DFT results

Crystal; Space group; Functional; Result
tetragonal SnO; -; r²SCAN+rVV10; "thermal expansion at 300 K (a) 9.7 ppm/K; thermal expansion at 300 K (b) 9.7 ppm/K"
Sc2TeS2; Immm, No. 71; r²SCAN+rVV10; "thermal expansion at 300 K (a) 7.5 ppm/K; thermal expansion at 300 K (b) 5.2 ppm/K; thermal expansion at 300 K (c) 13.5 ppm/K"